Computed values

With r²SCAN+D3(BJ), we obtain for Sr₃SSe₂ in P3̄m1 (at 0.5 GPa) a calculated lowest direct band-gap energy E_dir of 3.176 eV. With HSE06, we obtain for CdPb₃SSe₃ in Imm2 (biaxial ε_∥ = +1%, (001) plane) a calculated lowest direct band-gap energy E_dir of 1.606 eV.